First-principles data

Formula & Symmetry & Case & Theory & Result & measured \\
\hline
GaSi2 & C2/c & - & r2SCAN & volume per atom 20.1 Å³ per atom & - \\
Mo7Si3 & Cmmm & - & r2SCAN & volume per atom 14.4 Å³ per atom & - \\
Ba$_{3}$InP$_{4}$W & P$\bar{1}$, triclinic & - & r2SCAN & volume per atom 30.3 Å³ per atom & - \\
MnO$_{5}$Sr$_{2}$Y & P4/nmm, tetragonal & - & r²SCAN+U & formation energy per atom -3.04 eV/atom & - \\
Te$_{2}$Tl & R$\bar{3}$m, rhombohedral & - & r2SCAN & shear modulus of elasticity 7 GPa; Young's modulus (Y) 18 GPa & - \\
Sr6ZrTi3Tc2O18 & C2/m & - & LDA+U & spin-spiral rotation angle per unit length (generalized Bloch theorem) 182 ° per nm & - \\
Pd$_{2}$Se$_{3}$ & P6$_{3}$/mmc, hexagonal & spin-restricted & r²SCAN+rVV10 & volume per atom 18.9 Å³ per atom & - \\
TaMo2N3 & P3m1 & - & r2SCAN & formation energy per atom -0.77 eV/atom & - \\
BBi & P-1 & - & r²SCAN+rVV10 & mass density 8.32 g/cm³; formation energy ΔE$_{cp}$ relative to the most competing phases 51 meV atom⁻¹; atomization energy per atom 4.37 eV/atom; density of states at the Fermi level 0.11 per eV per atom & - \\
ClLi & P4$_{2}$/mnm, tetragonal & - & PBE0 & theoretical E$_{g}$ (direct) 8.03 eV; mass density 1.64 g/cm³ & ClLi (Fm-3m): density 2.068 g/cm³ (single crystal, 295 K); ClLi (NaCl structure, Fm-3m): band gap 9.4 eV \\
AlMgN$_{4}$NbW & Pmma, orthorhombic & - & r2SCAN & bulk modulus 294 GPa & - \\
IrRe(100) surface & Pmma, orthorhombic & - & r2SCAN & E$_{vac}$ − E$_{F}$ 5.45 eV & - \\
In$_{2}$O$_{3}$W & P2$_{1}$/c, monoclinic & - & r2SCAN & formation energy per atom -1.54 eV/atom & - \\
KNbO$_{6}$RhSr & Fdd2, orthorhombic & - & r2SCAN & net magnetic moment μ 0.10 Bohr magnetons per atom & - \\
CaIn$_{4}$S$_{5}$ & Imm2, orthorhombic & - & r²SCAN+rVV10 & volume per atom 22.7 Å³ per atom & - \\
FeGeSn$_{2}$ & Cmcm, orthorhombic & - & r2SCAN & formation energy per atom 0.32 eV/atom & - \\